Simulation summary

formula & space group & method & calculated E_onset − E_g [eV] & photon energy hν at the 10 per micron onset of direct absorption [eV] & direct optical absorption coefficient α at λ = 589 nm [per μm] & theoretical maximum power conversion efficiency of a 0.5 μm thick solar cell from direct absorption [%] \\
\hline
tetragonal Na2HgSnSe4 & I-4 & r2SCAN+rVV10 shifted to the HSE06 gap & 0.09 & 2.85 & 1.4 & 20.9 \\
monoclinic EuPSe3 & P21/c & r2SCAN+rVV10 shifted to the HSE06 gap & 0.05 & 2.37 & 0.00 & 18.4 \\
rhombohedral Ba2BiBr & R-3m & r2SCAN shifted to the HSE06 gap with spin–orbit coupling & 0.29 & 1.70 & 19 & 21.9 \\
rhombohedral TlInBrCl & R3m & r2SCAN+rVV10 shifted to the HSE06 gap & 0.25 & 2.92 & 0.00 & 11.9 \\
trigonal Tl2NiPt3Se6 & P-3m1 & r2SCAN shifted to the HSE06 gap & 0.14 & 0.86 & 31 & 3.3 \\
triclinic AgCd2TeO6 & P1 & r2SCAN shifted to the HSE06 gap & 0.07 & 1.99 & 30 & 19.4 \\
tetragonal FrF2 & I4/mmm & r2SCAN shifted to the HSE06 gap & 0.00 & 4.30 & 0.00 & 0.0 \\
monoclinic SrPd2F6 & C2/m & r2SCAN+rVV10 shifted to the HSE06 gap & 0.39 & 2.94 & 0.00 & 6.7 \\
RaNiIO6 & P312 & r2SCAN shifted to the HSE06 gap & 0.10 & 3.47 & 0.00 & 11.7 \\
orthorhombic Ga2CrNpO8 & Cmmm & r2SCAN shifted to the HSE06 gap & 0.43 & 3.05 & 0.00 & 6.9 \\
trigonal CdScNpO6 & P-31c & r2SCAN shifted to the HSE06 gap with spin–orbit coupling & 0.08 & 3.86 & 0.00 & 7.9 \\
Ca2CeZrP4 & P2/m & r2SCAN shifted to the HSE06 gap & 0.27 & 1.13 & 46 & 8.4 \\